r²SCAN+rVV10 gives the reaction Hf-O + HBr → Hf-Br + H-O of one molecule with one Hf-O bond in amorphous HfSiO4 network (at a typical 2.11 Å Hf–O bond (attacked Hf with CN = 6 to O, leaving O bound to 1 Si + 2 Hf, angles 92° and 135° to the bond), initial state with the molecule next to it) (remark: a learned potential made the glass) a q_Bader(attacked Hf) of 2.68 e, a Bader charge on the leaving O atom of -1.50 e, a q_Bader(Br of the molecule) of -0.11 e and a net atomic charge of the transferred H from Bader analysis of 0.16 e. r²SCAN+rVV10 gives the reaction Hf-O + HCl → Hf-Cl + H-O of one molecule with one Hf-O bond in amorphous HfAl2O5 network (typical Hf–O bond of 2.27 Å, with 7 O around the attacked Hf and 3 Al plus 1 Hf on the leaving O, at angles of 79°, 100° and 125° to the bond, bare site) (remark: a learned potential made the glass) a q_Bader(attacked Hf) of 2.63 e and a Bader charge on the leaving O atom of -1.60 e. r²SCAN+rVV10 gives the reaction Hf-O + HCl → Hf-Cl + H-O of one molecule with one Hf-O bond in amorphous Hf2Si2O5N2 network (at one 2.02 Å bond picked for a low transition state, with the attacked Hf bonded to 3 O and 2 N, and the leaving O to 1 Si and 1 Hf at an angle of 104° to the bond, before the molecule comes) (remark: a learned potential made the glass) a q_Bader(attacked Hf) of 2.54 e and a Bader charge on the leaving O atom of -1.48 e.